Calculated properties

| formula | space group | theory | bulk modulus K [GPa] | lab value |
|---|---|---|---|---|
| Ba2LiCu | P4/mmm | PBEsol | 16 | - |
| LiTaN2 | I-42d, tetragonal | PBEsol | 79 | - |
| K6OPo2 | P-3m1, trigonal | PET-MAD-S 1.6 (machine-learned potential) | 17 | - |
| Li2TaBiO6 | R3 | PBEsol | 118 | - |
| RbNiBiF6 | P3, trigonal | CHGNet 0.3.0 (machine-learned potential) | 13 | - |
| BeSiSb2 | I-42d, tetragonal | PBEsol | 62 | - |
| SnPtS4 | P-3m1, trigonal | rev-vdW-DF2 | 42 | - |
| TaNbN | P-3m1, trigonal | PBEsol | 269 | - |
| MgZn2Se3 | I-4m2, tetragonal | optPBE-vdW | 51 | - |
| Zr2CS | R3m, rhombohedral | PET-OMat-S (machine-learned potential) | 163 | Zr2CS (MAX 211): bulk modulus = 186 GPa (anvil cell compression) |
| PtAg5 | P-62m, hexagonal | EAM (force field) | 121 | - |
| HfTiN2O | I4mm, tetragonal | PBEsol | 169 | - |
| LaIrSn3 | I4mm, tetragonal | HSE06 | 89 | - |
| Zn4SSeTe2 | P3m1, trigonal | SevenNet-l3i5 (machine-learned potential) | 50 | - |
| V3Cr2W7 | Immm | SevenNet-0 (machine-learned potential) | 269 | - |
| Ir2Cu2Pd | R-3m, rhombohedral | PBEsol | 249 | - |
| Y3ScO | Pm-3m, cubic | MACE-MPA-0 (machine-learned potential) | 68 | - |
| RbLiCdF6 | P312, trigonal | PBEsol | 25 | - |
| NbTi3C4 | Pmmm, orthorhombic | PBEsol | 282 | - |
| YScAg2S4 | Cmm2 | PBEsol | 75 | - |
| Sr2TlInCl2Br4 | Pm | PET-OMAD-S (machine-learned potential) | 15 | - |
| CdHg2SSe2 | Cmc21, orthorhombic | Stillinger-Weber (force field) | 56 | - |
| NbAlCo4 | F-43m, cubic | PET-OMat-S (machine-learned potential) | 205 | - |
| Au2AgSn2 | P3m1, trigonal | PET-OMat-S (machine-learned potential) | 63 | - |
| Cs2AsOF5 | I4mm, tetragonal | MACE-MPA-0 (machine-learned potential) | 15 | - |
| TiPtAl2 | Fm-3m | PET-OMat-S (machine-learned potential) | 137 | - |
| TiMoAl | P63/mmc, hexagonal | PET-MAD-S 1.6 (machine-learned potential) | 154 | - |
| RbTlInNbTe4 | I222 | PET-OMat-S (machine-learned potential) | 13 | - |
| BAl4As4Sb | Imm2, orthorhombic | PET-OMAD-S (machine-learned potential) | 70 | - |
| BaAg4La | F-43m | PBEsol | 61 | - |
| V2Pt3Ir3 | P-6m2 | PET-MAD-S 1.6 (machine-learned potential) | 281 | - |
| Zn3SeTe2 | P63mc, hexagonal | PET-MAD-S 1.6 (machine-learned potential) | 51 | - |